- Ti2W3 (C2/m), (100) surface, 6.4 Å film: DFT (PBEsol) density of states within about 0.2 eV of the Fermi energy 1.244 states/eV per atom
- tetragonal CoNiSi4 (No. 141), (110) slab, 7.6 Å film: DFT (PBE) density of states within about 0.2 eV of the Fermi energy 0.396 states/eV per atom
- C38-type manganese aluminum germanide, (100) slab, 5.8 Å film: DFT-LDA density of states within about 0.2 eV of the Fermi energy 0.834 states/eV per atom, spin polarization near the Fermi level -26.28 %, maximum spin magnetic moment on a single atom 2.934 μB
- FeNiB2 (Pmn21): WC (remark: doubtful) density of states within about 0.2 eV of the Fermi energy 0.276 states/eV per atom
- SrLaGe4 (P6/mmm), (11-20) surface, 8.7 Å film: revPBE density of states within about 0.2 eV of the Fermi energy 0.484 states/eV per atom
- CrB-type YGe: DFT (PBEsol) density of states within about 0.2 eV of the Fermi energy 0.489 states/eV per atom, Fermi velocity averaged over the Fermi surface 4.701 10⁵ m/s
- CuSe (F-43m), (110) surface, 3.8 Å film: DFT (PBEsol) density of states within about 0.2 eV of the Fermi energy 1.063 states/eV per atom
- FeCoB2 (Pmn21), (100) surface, 7.5 Å film: DFT (PBEsol) density of states within about 0.2 eV of the Fermi energy 0.599 states/eV per atom, spin polarization near the Fermi level -62.35 %, maximum spin magnetic moment on a single atom 1.821 μB
- YNbPd (I4mm), (110) surface, 11.4 Å film: DFT (PBE) density of states within about 0.2 eV of the Fermi energy 1.039 states/eV per atom
- VCoAg (Imm2), (100) surface, 7.4 Å film: PW91 (remark: doubtful) density of states within about 0.2 eV of the Fermi energy 1.099 states/eV per atom
- NiAs-type SnCu, (10-10) slab, 10.6 Å film: DFT (r2SCAN) density of states within about 0.2 eV of the Fermi energy 0.430 states/eV per atom
- monoclinic MoReSe4 (No. 8), sheet, 1 layer: PBE+D3(BJ) density of states within about 0.2 eV of the Fermi energy 0.432 states/eV per atom
- hexagonal Mg5Pb (No. 189), (10-10) slab, 19.3 Å film: DFT-LDA density of states within about 0.2 eV of the Fermi energy 0.462 states/eV per atom
- tetragonal yttrium tetraboride (YB4) (No. 127), (100) slab, 7.0 Å film: DFT (r2SCAN) (remark: doubtful) density of states within about 0.2 eV of the Fermi energy 0.171 states/eV per atom
- trigonal Pt2Ga3 (No. 164), (0001) slab, 20.9 Å film: DFT (PBE) density of states within about 0.2 eV of the Fermi energy 0.207 states/eV per atom
- C54 titanium digermanide (No. 70), (010) slab, 4.3 Å film: DFT-LDA density of states within about 0.2 eV of the Fermi energy 0.776 states/eV per atom